Calculated properties

1. IrLaMgGe2 (I-4m2), (100) face, 10.4 Å thick film: rev-vdW-DF2 (remark: doubtful: it includes the strain energy of another functional's geometry) surface formation energy 1.36 J/m²
2. Mg3Ag2Ga9 (C2/m), (100) surface, 12.0 Å film: HSE12 (remark: doubtful: it includes the strain energy of another functional's geometry) surface formation energy 0.78 J/m²